Computed values

| Crystal | Functional | Remark | Minimum energy thermochemically required for the reaction at 0 K [eV] |
|---|---|---|---|
| gas-phase dissociative attachment (e + Zr(SH) → SH + Zr⁻) | ωB97M-V//ωB97X-D3(BJ) | not checked against measurements; a ground state's spin is unsure; an atom's spin-orbit lowering may be too small; the neutral has a lower form | 3.12 |